crystal, symmetry, method, high-frequency dielectric constant ε_∞ (r2SCAN), experiment
Ca₂Mg(CO₃)₃, C2, r2SCAN, 2.61, -
bismuth titanate (Bi₄Ti₃O₁₂), I4̄3d, r2SCAN, 4.40, -
Na3SbSeS3, R3c, r2SCAN, 4.58, -
LiCa2SbO, P4/mmm, r2SCAN, 7.79, -
Cs₃KRe₂N₆, C2/m, r2SCAN, 4.29, -
Ag₂CdSiTe₂Se₂, C2, r2SCAN, 8.24, -
Na2CaMg3Al2S8, P1, r2SCAN, 3.67, -
CoAl₃O₆, R3, r2SCAN, 4.14, -
ZnGaF₅, P1̄, r2SCAN, 2.34, -
alpha-vanadium pentoxide, -, r2SCAN, 5.15, electronic permittivity 4
MgZr₂O₅, Cmcm, r2SCAN, 3.73, -
gallium arsenate (GaAsO₄), Cmmm, r2SCAN, 4.16, -
Na₃BiSe₃, Pnma, r2SCAN, 5.48, -
NaAsSeS, Pm, r2SCAN, 12.01, -
ZnGa₂GeN₄, I4̄2m, r2SCAN, 5.59, -
Tl2GeS4, P21/c, r2SCAN, 6.49, -